Computed values

## the gas-phase reaction W(OMe)6 + NH3 → W(NH2)(OMe)5 + MeOH
transition-state theory on ωB97M-V//PBE0-D3(BJ) results
remark: not checked against measurements; the barrier from the reactants' complex may be much higher
lg(k′/s⁻¹) at 200 °C and 100 Pa coreactant partial pressure, pseudo-first-order: -8.8
lg(k′/s⁻¹) at 300 °C and 100 Pa coreactant partial pressure, pseudo-first-order: -7.0
lg(k′/s⁻¹) at 400 °C and 100 Pa coreactant partial pressure, pseudo-first-order: -5.7

## clean Cu(111), reaction HfCp(NMe2)3 → Hf(C5H5)(NMe2)2* + NMe2* (HfCp(NMe2)3 = (cyclopentadienyl)tris(dimethylamido)hafnium) at a full inhibitor layer of butanethiol (bound by BuSH → C4H9S* + ½ H2; 6.1 per nm²), 1.48 nm² surface unit cell, gas-phase pressure of 10 Pa
transition-state theory on r2SCAN+rVV10 results
remark: not checked against measurements; a surface atom is drawn up, over an unknown barrier; from a constrained structure, not a true saddle; includes a rearrangement of the surface; the final products' energy is unknown; the inhibitors move aside, over an unknown barrier; with estimated vibrations
log10 of the net rate per site in s⁻¹ at 150 °C, for this reaction in the absence of competing ones: -39.0
log10 of the net rate per site in s⁻¹ at 250 °C, for this reaction in the absence of competing ones: -32.6
log10 of the net rate per site in s⁻¹ at 350 °C, for this reaction in the absence of competing ones: -28.2

## P substituting for Al at the coincidence interface of Al-terminated θ-CuAl2(001) with two sheets of graphene, one solute atom per 1.08 nm², matched at 3:20 surface cells, rotated by 15°, graphene strained by 3.5% and -0.4%
r2SCAN+rVV10 results
remark: the same calculation in r2SCAN missed its lab check; an idealized interface, with no sites tried inside the graphene
Rice-Wang strengthening energy per solute atom (positive = strengthening, negative = embrittling), solute remaining on the CuAl2 surface: 0.03 eV
change in work of separation per unit area, solute on the CuAl2 fracture surface: 0.00 J/m2

## a-AlN, reaction Al-N + HCl → Al-Cl + H-N of one molecule with one Al-N bond, at one representative 1.9 Å Al–N bond, attacked Al coordinated by 4 N, leaving N by 4 Al at 112°, 116° and 121° to that bond
rev-vdW-DF2 on r2SCAN+rVV10 geometries results
remark: the same calculation in r2SCAN+rVV10 missed its lab check on reaction energies; a learned potential made the glass; other bonds change too; the search is unsure in glasses with a metal; the molecule falls apart with no barrier; the attacked bond doesn't fully break
Δ_rE relative to the infinitely separated molecule and glass, negative if exoergic: 2.59 eV

## *CH3N(CH)CH2 → *CH3N(CH)CH + *H on the Al/Rh-terminated RhAl(110) facet
rev-vdW-DF2 results
remark: not checked against measurements
energy change of the surface reaction, each species adsorbed on its own: 0.26 eV

## the gas-phase dissociative electron attachment e⁻ + WCl3(NH2) → WCl3 + NH2⁻
CCSD(T)//ωB97X-D3(BJ) results
remark: not checked against measurements
thermodynamic threshold energy at 0 K: 2.82 eV

## H-passivated Si(100)-2×1 (one H on every dimer atom) after an uptake of 0.8 HCl/nm², recoil ejection of Cl from the surface, single trajectory, topmost Cl bonded to 1 surface Si atom and given 5.014 eV of kinetic energy along the outward normal, 1.18 nm² supercell, T = 0 K
r2SCAN molecular dynamics results
E_⊥(Cl) at t = 10.17 fs: 4.12 eV
E_⊥(Cl) at t = 22.44 fs: 2.83 eV
E_⊥(Cl) at t = 35.64 fs: 1.88 eV
E_⊥(Cl) at t = 53.24 fs: 1.13 eV
E_⊥(Cl) at t = 77.44 fs: 0.72 eV

## clean W(110), reaction [C2H6N]* + HfCl4 → Cl* + [C2H6N]HfCl3 at a full inhibitor layer of bis(dimethylamino)dimethylsilane (bound by SiMe2(NMe2)2 → SiC4H12N* + C2H6N*; 1.3 per nm²), 1.48 nm² surface unit cell, gas-phase pressure of 10 Pa
transition-state theory on r2SCAN+rVV10 results
remark: not checked against measurements; with estimated vibrations
log10 of the net rate per site in s⁻¹ at 150 °C, for this reaction in the absence of competing ones: -3.4
log10 of the net rate per site in s⁻¹ at 250 °C, for this reaction in the absence of competing ones: -3.0
log10 of the net rate per site in s⁻¹ at 350 °C, for this reaction in the absence of competing ones: -2.6

## Ru_4 cluster on the clean Ti-terminated TiN(111) surface, most stable structure located, not reacted with the substrate
PBEsol results
remark: the same calculation in r2SCAN+rVV10 missed its lab check; includes a change of the slab's own moment; a larger cell may hold a lower, longer shape; the program warned about an electronic state; the slab's magnetism may be an artefact
island binding energy per atom with respect to well-separated adatoms (> 0 if bound): -0.01 eV
energy to remove one atom from the cluster as an isolated adatom: -0.09 eV

## gas-phase addition MoO2(acac)2 + H2 → MoH(O)(acac)2(OH), acac: acetylacetonate
ωB97M-V//ωB97X-D3(BJ) results
remark: not checked against measurements
molar reaction enthalpy Δ_rH at T = 298 K: 73.0 kJ/mol
Δ_rG(100 °C, 1 bar): 117.0 kJ/mol
Δ_rG(200 °C, 1 bar): 129.2 kJ/mol
Δ_rG(300 °C, 1 bar): 141.7 kJ/mol
Δ_rG(400 °C, 1 bar): 154.2 kJ/mol

## interstitial Te inside the layer in free-standing monolayer 2H-MoTe2
r2SCAN+rVV10 results
remark: such values missed their lab check
E(+2/+1) - E_VBM: -0.28 eV
E_CBM - E(+2/+1): 1.45 eV
ε(+2/+1) − E_vac: -5.35 eV

## 0.25 ML O(hcp)/Ru(0001)-(2×2), C atom (bonded to 3 H and N; one of 8 alike) of intact adsorbed Zr(NMe2)4, adsorbed at a surface density of 0.99 × 10¹⁴ per cm²
r2SCAN on r2SCAN+rVV10 geometries results
ground-state q_Bader(C): 0.27 e
Bader atomic charge q(C) in the core-hole final state, hole charge counted: -0.81 e
adsorbate Bader electron gain in the core-hole state (overstates charge transfer): 0.50
peak-to-peak variation of the initial-state carbon 1s shift among like atoms: 0.54 eV